Calculations on Ga migration by the vacancy mechanism in Ru2Al3 (space group I4/mmm) (on Al's site, paired with a vacancy of Al) with r2SCAN meta-GGA yield a Bader atomic charge of gallium in the transition-state configuration of -0.06 e, a μ(Ga) at the transition state of 0 Bohr magnetons, a transition-state relaxation volume of -5.9 Å^3, a shortest Ga–Ru separation in the transition-state geometry of 2.50 Å and a shortest Ga–Al separation in the transition-state geometry of 2.56 Å.
With r2SCAN meta-GGA, we obtain for Ga on the P site (Ga_P) in 3C-gallium phosphide (charge -2, atom: Ga with 4 Ga at 2.33 Å, part of the defect) a net Bader charge on Ga in the ground state of -0.09 e and a Δq_Bader(Ga) relative to the pristine bulk of -0.89 e.
With r2SCAN meta-GGA, we obtain for an extra Ga atom in densified amorphous SiO2 (total cell charge 0, mean over cells of the lowest-energy site) (remark: the glass is a bond-switching model) a Bader charge on the Ga atom of 0.67 e and a total magnetic moment of 1 Bohr magnetons.
Calculations on a Te substitutional on O (Te_O) in beta-gallium oxide (space group C2/m) (q = +2, 3-fold coordinated O site, host O–Ga bond lengths 1.84–1.94 Å) with r2SCAN meta-GGA yield a QTAIM charge of a single Ga atom 4.3 Å away from the defect centre of 1.97 e, a QTAIM charge of a single O atom 4.3 Å away from the defect centre of -1.30 e and a QTAIM charge of a single O atom 4.7 Å away from the defect centre of -1.30 e.
Calculations on an Ag interstitial (Ag_i) in wurtzite gallium nitride (charge +1, atom: Ga with 4 N at 1.86 to 2.11 Å, 1 Ag at 2.29 Å and 3 Ga at 2.58 to 2.68 Å, part of the defect) with r2SCAN meta-GGA yield a net Bader charge on Ga in the ground state of 1.54 e and a Δq_Bader(Ga) relative to the pristine bulk of -0.07 e.
With r2SCAN meta-GGA, we obtain for Ga_i migration in HfC (hafnium carbide) (space group Fm-3m) a Bader atomic charge of gallium in the transition-state configuration of 0.56 e, a μ(Ga) at the transition state of 0 Bohr magnetons, a transition-state relaxation volume of 21.6 Å^3, a shortest Ga–C separation in the transition-state geometry of 1.84 Å and a shortest Ga–Hf separation in the transition-state geometry of 2.24 Å.
With r2SCAN meta-GGA, we obtain for a Ga–S defect pair (Ga_As–S_As) in ZB gallium arsenide (defect charge of -1) a partial charge q from Bader analysis of one Ga atom 4.2 Å away from the defect center, the higher in signed value of 2 types there of 0.76 e, an average Bader charge of 5 As atoms 5.3 Å from the defect center of -0.67 e, an average Bader charge of 2 As atoms 5.4 Å from the defect center of -0.67 e and a QTAIM charge of a single As atom 6.0 Å away from the defect centre of -0.67 e.
Calculations on Ga on Si's site next to S on C's site in 4H-SiC (space group P63mc) (4H polytype, charge +1, on the Si site with 4 C at 1.89 to 1.90 Å and the C site with 4 Si at 1.89 Å, atom: Ga with 3 C at 1.94 to 1.95 Å and 1 S at 2.27 Å, part of the defect) with r2SCAN meta-GGA yield a net Bader charge on Ga in the ground state of 1.24 e.